First-principles data

- wurtzite ZnO (P63mc), +2.25% shear strain between [11-20] and [1-100]: r2SCAN meta-GGA hole mass (harmonic mean over directions) 0.602 m_e, energy relative to the unstrained cell 0.764 meV/atom, shear stress 0.888 GPa [observed: unstrained ZnO (P63mc): hole mass 0.59 m_e (overall value)]
- C18H10Cl2O2S2 (#2), ε_[100] = -1.2%, uniaxial: LAK (remark: doubtful) hole mass (harmonic mean over directions) 7.755 m_e
- HfZr2Se6 (P-31c), +1% biaxial strain in the (0001) plane: HLE17 hole mass (harmonic mean over directions) 0.652 m_e
- HfMgO5Ti (#36), +1.6% equibiaxial strain in (001): r2SCAN meta-GGA hole mass (harmonic mean over directions) 1.041 m_e, energy relative to the unstrained cell 6.772 meV/atom, mean in-plane stress, positive in tension 5.709 GPa
- C8H12 (#15), at 2 gigapascals: r2SCAN+D3(BJ) hole mass (harmonic mean over directions) 4.384 m_e
- As2Mg (#64): LAK hole mass (harmonic mean over directions) 0.794 m_e
- O5Sc2Sr2 (#123), ε = -3% along [100], all other strain components zero: mBJ hole mass (harmonic mean over directions) 1.317 m_e
- Br14C20N4 (#2), at 3 gigapascals: HSE06+D3 (remark: doubtful) hole mass (harmonic mean over directions) 1.966 m_e
- C24H14N2O2S2 (P21/c): HSEsol (remark: doubtful) hole mass (harmonic mean over directions) 3.986 m_e
- GaN4Sc3 (#44): revTPSS hole mass (harmonic mean over directions) 0.357 m_e
- CsLaSeTe (#160): DFT (PBEsol) hole mass (harmonic mean over directions) 0.548 m_e
- CsNbSe4Tl2 (#121): r2SCAN meta-GGA hole mass (harmonic mean over directions) 0.615 m_e
- Mg4SSe2Te (#39): mBJ (remark: doubtful) hole mass (harmonic mean over directions) 0.793 m_e
- Cl2Hg (#36): r2SCAN+D3(BJ) (remark: doubtful) hole mass (harmonic mean over directions) 2.909 m_e
- KS2Y (#166): TASK hole mass (harmonic mean over directions) 0.668 m_e
- AsCl5 (P63/mmc), on the lattice of SbCl5: HSE06+D3 (remark: doubtful) hole mass (harmonic mean over directions) 5.433 m_e
- As2B7Bi3Sb2 (#160): DFT (PBEsol) (remark: doubtful: the gap is so narrow that the bands may be inverted) hole mass (harmonic mean over directions) 0.189 m_e
- OCl2 (I41/amd), at 0.5 GPa: vdW-DF2 hole mass (harmonic mean over directions) 1.772 m_e
- AsP2Se6Tl (#4), in the TlAsP2S6 lattice: DFT (PBEsol) hole mass (harmonic mean over directions) 0.482 m_e
- NbO6VZn (#8): r2SCAN meta-GGA hole mass (harmonic mean over directions) 1.542 m_e
- KLaO6Sn2 (#123): TPSS (remark: doubtful) hole mass (harmonic mean over directions) 1.991 m_e
- Sr3VN3 (Cmcm): DFT (PBEsol) (remark: doubtful) hole mass (harmonic mean over directions) 1.996 m_e
- Au2Al2GeO6 (C2/m): r2SCAN-L (remark: doubtful) hole mass (harmonic mean over directions) 1.832 m_e
- C8H7ClO2Ru (P-1): r2SCAN+D3(BJ) (remark: doubtful: the cell isn't fully relaxed) hole mass (harmonic mean over directions) 7.737 m_e
- BiCs2I6In (#146), strained +0.75% in shear between [1-100] and [0001]: r2SCAN meta-GGA hole mass (harmonic mean over directions) 0.062 m_e
- C20H17N3O3 (#1), at 2 gigapascals: MGGAC (remark: doubtful) hole mass (harmonic mean over directions) 6.528 m_e
- LaO3Sc (#13): DFT (PBEsol) (remark: doubtful) hole mass (harmonic mean over directions) 2.256 m_e
- Hg2Mg2S3Se (#160): DFT (PBEsol) (remark: doubtful: the gap is so narrow that the bands may be inverted) hole mass (harmonic mean over directions) 0.164 m_e
- CaIn2Te4 (#97), -1.5% equibiaxial strain in (001): r2SCAN meta-GGA hole mass (harmonic mean over directions) 0.471 m_e, energy relative to the unstrained cell 2.784 meV/atom, mean in-plane stress, positive in tension -0.869 GPa
- Ag3Ga2LaO6 (#12), ε_[100] = -2%, uniaxial: HSE06 hybrid DFT (remark: doubtful) hole mass (harmonic mean over directions) 1.210 m_e
- Br5Ca4Sb (#12): PBEsol+D3(BJ) hole mass (harmonic mean over directions) 0.547 m_e
- Ca3GeO5 (#215): AM05 hole mass (harmonic mean over directions) 2.027 m_e